Computed values

Al0.63Si0.37O0.67N0.67 glass; r²SCAN+rVV10 (remark: a learned potential made the glass); harmonic specific heat at 500 K 0.989 J/(g K); harmonic specific heat at 600 K 1.05 J/(g K)